First-principles data

Hf3S4SeTe [Cm], freestanding sheet, 2L / rVV10 (remark: doubtful) / IP 5.29 eV
ordered Sb2S0.5Te2.5 [Cm], freestanding sheet, 1-layer-thick film / rVV10 (remark: doubtful) / IP 5.16 eV
Rb2LiSb [Cmcm] / PBEsol / threshold energy for strong absorption (10 per micrometer) 1.802 eV / R(589 nm) 41.45 % / real refractive index (589 nm) 3.825 / extinction coefficient κ (λ = 589 nm) 1.689 / real refractive index (193 nm) 0.980 / extinction coefficient κ (λ = 193 nm) 1.001
InIr2Nb2 [P4/mbm], (100) facet, 3.8 Å thick / r2SCAN+D3(BJ)+SOC / mean density of states in a window of roughly ±0.2 eV centred on EF 0.964 states/eV per atom
NiCo2Ti2Si4 [P-3m1], (11-20) facet, 7.6 Å thick / MACE-MPA-0 (machine-learned potential) / specific surface energy 1.70 J/m2
HfPbO3 [C2/m], (110) facet, 3.7 Å thick / r2SCAN / IP 5.74 eV
BiPd6Mn [P4/mmm] / r2SCAN / lattice constant a 4.016 Å / cell parameter along the c axis 7.985 Å / ρ 11.64 g/cm3 / mean nearest-neighbour distance 2.781 Å / mean bond length at the Bi site for 12-fold coordination 2.882 Å
Zr3HfCN3 [P4mm], Pb substituting for Zr (next to 6 N), site fraction 1/12 / r2SCAN / lattice constant a 3.283 Å / cell parameter along the c axis 9.298 Å / average bond length at the dopant site (6 nearest neighbors) 2.460 Å / volume change per atom 2.754 %
Ta2HfGe2 [P4/mbm] / PBEsol / bulk modulus K 186 GPa
Zn3Zr3N [Fd-3m], Cd substituting for Zr, site fraction 1/12 / r2SCAN-L / mean density of states in a window of roughly ±0.4 eV centred on EF 0.576 states/eV per atom
GaSH [P1], P substituting for S (site 1 of 2), site fraction 1/8 / rVV10 (remark: doubtful: the cell isn't fully relaxed) / M_tot per cell 0.889 μB / largest atomic spin magnetic moment 0.216 μB
hexagonal GeSb4Te7 [P-3m1], Ca substituting for Sb (site 2 of 2), 1 in 12 / LDA / calculated max. energy gap near EF 0.214 eV / calculated ε(lowest unoccupied) − ε(highest occupied) 0.000 eV [observed: GeSb4Te7 (amorphous): optical gap = 0.5 eV (film, optical transmission)]
D022 Al3V, W substituting for Al (site 2 of 2), 3.7% W-doped / rMS-RPBEl / mean density of states in a window of roughly ±0.4 eV centred on EF 0.395 states/eV per atom
Sc6SiS5 [C2/m], (010) facet, 16.5 Å thick / HSE06 (remark: doubtful: it includes the strain energy of another functional's geometry) / specific surface energy 1.03 J/m2
CuMg5, (10-10) slab, ~9 Å slab cut parallel to {11-20} of the hexagonal parent structure, with In occupying the outermost Mg sites / HSE06 / work function φ 4.03 eV
K2RbTlCd2Si2S8 [P222] / MGGAC / orientationally averaged effective hole mass (harmonic average) 1.767 m_e
Ni2Co5Ir3 [P3m1], Au substituting for Ir (next to 9 Ir and 3 Ni), 16.7% Au-doped / PBEsol / mean density of states in a window of roughly ±0.4 eV centred on EF 1.163 states/eV per atom / largest atomic spin magnetic moment 1.819 μB
Al2Ti8C3NO2 [Cm] / MACE-MPA-0 (machine-learned potential) / bulk modulus K 149 GPa
Au8Pd, (110) slab, film thickness ~12 Å, {100}-oriented with respect to the parent cubic axes, Cu in place of the outermost Au / HSE06 (remark: doubtful) / mean density of states in a window of roughly ±0.2 eV centred on EF 0.175 states/eV per atom
Al2ZnPtCa [I4mm] / r2SCAN / mean density of states in a window of roughly ±0.4 eV centred on EF 0.450 states/eV per atom
Ra2AsI [R-3m], (11-20) facet, 7.4 Å thick / HSE06 / IP 3.13 eV
Na5NpO6 [C2/m], neutral Na vacancy (site 2 of 3), 36-atom cell / PBEsol / M_tot per cell 1 μB / largest atomic spin magnetic moment 0.084 μB
HfTa2Nb5N8 [P1], neutral N vacancy (site 1 of 8), 32-atom cell / WC / mean density of states in a window of roughly ±0.4 eV centred on EF 0.286 states/eV per atom
Pt3Nb2 [Immm] / r2SCAN / lattice constant a 2.797 Å / cell length b 4.018 Å / cell parameter along the c axis 14.28 Å / ρ 15.95 g/cm3 / mean nearest-neighbour distance 2.777 Å / shortest interatomic distance 2.772 Å
ordered Cd0.25Zn0.75Te [P-4m2], neutral Zn antisite on the Cd site, 32 atoms per supercell, pure elements as reference / optB88-vdW (remark: doubtful: it includes the strain energy of another functional's geometry) / ΔEf -0.24 eV
Al3CuAg3 [I4mm], (110) facet, 10.5 Å thick / r2SCAN+rVV10 (remark: doubtful: the k-mesh, or the interpolation on it, may be too coarse) / work function φ 4.53 eV
Ca2CoCuO4 [Cmmm] / HSE06 (remark: doubtful) / net magnetization 0.25 μ_B/atom
Ti4Ir4SiGe3 [Pm] / PBEsol / mean density of states in a window of roughly ±0.4 eV centred on EF 0.665 states/eV per atom / excess enthalpy over a mechanical mixture of Pnma TiIrSi and Pnma TiIrGe -1.450 meV/atom
Bi5SbTe8S [Cm] / r2SCAN+D3(BJ) / formation energy from the elements -0.25 eV per atom
FePt4Zn [P4/mmm], (101) surface, 10.6 Å film / PBEsol / specific surface energy 2.13 J/m2
B6As5Sb [Pm], neutral As vacancy (site 1 of 5), 48 atoms per supercell / LDA / M_tot per cell 0.999 μB / largest atomic spin magnetic moment 0.436 μB
Ga2Ag2STe3 [C2], Sb substituting for Te (site 1 of 2), site fraction 1/12 / r2SCAN+D4 (remark: doubtful: it includes the strain energy of another functional's geometry) / ΔE_sub 1.13 eV